Simulation summary

With HISS, we obtain for the (010) surface of Ag2HgSiSeTe3 (Cm) (4.4 Å film) a calculated band gap of 2.51 eV.
Calculations on a (0001)-oriented surface of rhombohedral Ta4Mo3 (R-3m) (6.5 Å thin film) with HSE06 hybrid DFT yield a calculated band gap of 0.00 eV.
With DFT (PBEsol), we obtain for tetragonal IrCo4 (I4/mmm) a calculated band gap of 0.00 eV.
Calculations on triclinic SbAlTe3 (P-1) with HSE06 hybrid DFT yield a calculated band gap of 0.29 eV.
With HSE06 hybrid DFT, we obtain for a (11-20) film of LaScNi2Si2 (about 8 Å thick (on the ordered crystal's own axes), with Y for the outermost La) a calculated band gap of 0.00 eV.
With HSE06 hybrid DFT, we obtain for tetragonal Ca5PdAg4 (P4/mmm) a calculated band gap of 0.00 eV.
With HISS, we obtain for a (11-20)-oriented surface of trigonal Zr2Pd3NiAl2 (P3m1) (8.4 Å thin film) a calculated band gap of 0.00 eV.
With HSE06 hybrid DFT, we obtain for a (1 1 0)-oriented surface of monoclinic Ag3In2Sn2 (C2/m) (9.0 Å thin film) a calculated band gap of 0.00 eV.
Calculations on a (11-20)-oriented surface of trigonal RhCoNiAl3 (P3m1) (8.2 Å thin film) with optB88-vdW yield a calculated band gap of 0.00 eV.
With r2SCAN meta-GGA, we obtain for orthorhombic Ta5WRu6 (Immm) a calculated band gap of 0.00 eV.
With HSE03, we obtain for the (110) surface of ScZrRuFe (F-43m) (6.7 Å film) a calculated band gap of 0.00 eV.
With DFT-LDA, we obtain for tetragonal Al2GeTe (I-42d) a calculated band gap of 1.01 eV.
Calculations on Ba2PoMnO6 (Fm-3m) with HSE12 (remark: not the ground state) yield a calculated band gap of 1.33 eV.
With DFT (PBEsol), we obtain for monoclinic Pt2BiSbSe2 (Pm) a calculated band gap of 0.00 eV.
With HISS+SOC, we obtain for a (11-20)-oriented surface of trigonal LaAlWO6 (P312) (7.6 Å thin film) a calculated band gap of 4.99 eV.
Calculations on a (1 0 1)-oriented surface of tetragonal Ca4PtAu (P4/mmm) (12.1 Å thin film) with DFT (PBEsol) yield a calculated band gap of 0.00 eV.